compound, case, theory, remark, ground-state Bader charge of Rh [e], "net Bader charge of the core-ionized rhodium atom, core-hole charge included [e]"
clean Rh(111), "surface Rh atom (bonded to 9 Rh, and to S of the adsorbate; 0.1 Å above the adsorbate-free surface's top heavy atom; one of 2 alike) beside intact adsorbed MeSH, areal coverage of 1.01 per square nanometer", r²SCAN on r²SCAN+rVV10 geometries, "at best metastable, as a reacted form is lower", -0.01, -0.11